{"formula": "low-density a-InGaZnO₄ (ρ = 5.53 g/cm³)", "case": "O atom (neighbours Ga at 1.92 Å (which has 3 O), Zn at 1.99 Å (4 O), Zn at 2.13 Å (4 O), In at 2.25 Å (4 O); 2.93 Å from the defect) at an O vacancy holding one H (charge 0; as H on metal; the missing O was bonded to 2 In and 1 Ga; nearest metals Ga at 1.7 Å, In at 2.6 Å, Ga at 2.9 Å, Zn at 3.2 Å and Ga at 3.5 Å)", "xc": "HSE06 on r2SCAN geometries", "remark": "not checked against measurements; a learned potential made the glass; it may ionize in a larger cell; this form is never the stable one in HSE06", "isotropic ¹⁷O hyperfine coupling [MHz]": -120, "principal ¹⁷O hyperfine value (smallest in size) [MHz]": -108, "principal ¹⁷O hyperfine value (middle in size) [MHz]": -109, "principal ¹⁷O hyperfine value (largest in size) [MHz]": -145}
{"formula": "amorphous In-Zn oxide (In:Zn = 1:2)", "case": "O atom (neighbours Zn at 1.92 Å (which has 5 O), In at 2.09 Å (6 O), In at 2.14 Å (5 O), Zn at 2.14 Å (5 O); 2.5 Å from the defect) at interstitial H (charge 0; as H on metal; nearest metals Zn at 1.7 Å, In at 2.2 Å, Zn at 2.3 Å, Zn at 2.7 Å and In at 3.2 Å)", "xc": "HSE06 on r2SCAN geometries", "remark": "a learned potential made the glass; the structure isn't a minimum in HSE06; this form is never the stable one in HSE06", "isotropic ¹⁷O hyperfine coupling [MHz]": -6.4, "principal ¹⁷O hyperfine value (smallest in size) [MHz]": 8.3, "principal ¹⁷O hyperfine value (middle in size) [MHz]": 8.4, "principal ¹⁷O hyperfine value (largest in size) [MHz]": -36.0}
{"formula": "amorphous In-Ga oxide (In:Ga = 1:2)", "case": "O atom (neighbours Ga at 1.85 Å (which has 4 O), Ga at 1.88 Å (4 O), In at 2.09 Å (5 O); 2.36 Å from the defect) at interstitial H (charge 0; as H on metal; nearest metals Ga at 2.0 Å, Ga at 2.7 Å, Ga at 2.8 Å, Ga at 3.0 Å and Ga at 3.1 Å)", "xc": "HSE06 on r2SCAN geometries", "remark": "a learned potential made the glass; this form is never the stable one in HSE06", "isotropic ¹⁷O hyperfine coupling [MHz]": -38.2, "principal ¹⁷O hyperfine value (smallest in size) [MHz]": -29.8, "principal ¹⁷O hyperfine value (middle in size) [MHz]": -30.3, "principal ¹⁷O hyperfine value (largest in size) [MHz]": -54.5}
{"formula": "amorphous In-Ga-Zn-O (In:Ga:Zn = 5:1:6)", "case": "O atom (neighbours Ga at 1.86 Å (which has 3 O), Zn at 1.98 Å (4 O), Zn at 2.19 Å (4 O), In at 2.19 Å (5 O); 2.81 Å from the defect) at an O vacancy (charge +1; the missing O was bonded to 1 In, 1 Ga and 2 Zn; nearest metals Ga at 1.7 Å, Zn at 1.8 Å, Zn at 2.0 Å, In at 2.6 Å and Zn at 3.3 Å)", "xc": "HSE06 on r2SCAN geometries", "remark": "not checked against measurements; a learned potential made the glass; this form is never the stable one in HSE06", "isotropic ¹⁷O hyperfine coupling [MHz]": -26.4, "principal ¹⁷O hyperfine value (smallest in size) [MHz]": -16.8, "principal ¹⁷O hyperfine value (middle in size) [MHz]": -17.1, "principal ¹⁷O hyperfine value (largest in size) [MHz]": -45.2}
{"formula": "amorphous In-Ga-Zn-O (In:Ga:Zn = 2:1:3)", "case": "O atom (neighbours Ga at 1.80 Å (which has 3 O), Zn at 1.97 Å (4 O), In at 2.12 Å (6 O); 2.76 Å from the defect) at an O vacancy holding one H (charge 0; as H on metal; the missing O was bonded to 2 In, 1 Ga and 1 Zn; nearest metals Zn at 2.1 Å, In at 2.2 Å, In at 2.2 Å, Ga at 2.2 Å and Zn at 3.4 Å)", "xc": "r2SCAN", "remark": "not checked against measurements; a learned potential made the glass; this form is never the stable one in HSE06", "isotropic ¹⁷O hyperfine coupling [MHz]": -11.5, "principal ¹⁷O hyperfine value (smallest in size) [MHz]": -2.5, "principal ¹⁷O hyperfine value (middle in size) [MHz]": -2.8, "principal ¹⁷O hyperfine value (largest in size) [MHz]": -29.2}
{"formula": "amorphous In-Ga oxide (In:Ga = 1:5)", "case": "O atom (neighbours Ga at 1.83 Å (which has 3 O), Ga at 1.89 Å (5 O), Ga at 1.99 Å (5 O); 2.93 Å from the defect) at an O vacancy (charge +1; the missing O was bonded to 3 Ga; nearest metals Ga at 1.8 Å, Ga at 1.8 Å, Ga at 2.1 Å, Ga at 3.6 Å and Ga at 3.7 Å)", "xc": "LAK on r2SCAN geometries", "remark": "not checked against measurements; a learned potential made the glass; this form is never the stable one in HSE06", "isotropic ¹⁷O hyperfine coupling [MHz]": -54.9, "principal ¹⁷O hyperfine value (smallest in size) [MHz]": -43.3, "principal ¹⁷O hyperfine value (middle in size) [MHz]": -43.5, "principal ¹⁷O hyperfine value (largest in size) [MHz]": -77.8}
{"formula": "amorphous In-Ga-Zn-O (In:Ga:Zn = 1:3:6)", "case": "O atom (neighbours Zn at 1.89 Å (which has 4 O), In at 2.03 Å (4 O), In at 2.06 Å (6 O); 3.86 Å from the defect) at an O vacancy (charge +1; the missing O was bonded to 1 In, 1 Ga and 1 Zn; nearest metals In at 2.1 Å, Ga at 2.2 Å, Zn at 2.4 Å, Zn at 3.2 Å and Ga at 3.2 Å)", "xc": "LAK on r2SCAN geometries", "remark": "not checked against measurements; a learned potential made the glass; it may ionize in a larger cell; this form is never the stable one in HSE06", "isotropic ¹⁷O hyperfine coupling [MHz]": -34.1, "principal ¹⁷O hyperfine value (smallest in size) [MHz]": -26.8, "principal ¹⁷O hyperfine value (middle in size) [MHz]": -26.8, "principal ¹⁷O hyperfine value (largest in size) [MHz]": -48.7}
{"formula": "amorphous In-Ga-Zn-O (In:Ga:Zn = 1:1:4)", "case": "O atom (neighbours Ga at 1.94 Å (which has 4 O), Zn at 2.00 Å (4 O), Zn at 2.03 Å (4 O), Zn at 2.09 Å (4 O); 2.73 Å from the defect) at an O vacancy (charge +1; the missing O was bonded to 1 In, 1 Ga and 2 Zn; nearest metals Ga at 1.8 Å, Zn at 2.2 Å, In at 2.5 Å, Zn at 2.6 Å and Zn at 3.2 Å)", "xc": "LAK on r2SCAN geometries", "remark": "not checked against measurements; a learned potential made the glass; this form is never the stable one in HSE06", "isotropic ¹⁷O hyperfine coupling [MHz]": -59.9, "principal ¹⁷O hyperfine value (smallest in size) [MHz]": -47.7, "principal ¹⁷O hyperfine value (middle in size) [MHz]": -47.9, "principal ¹⁷O hyperfine value (largest in size) [MHz]": -84.0}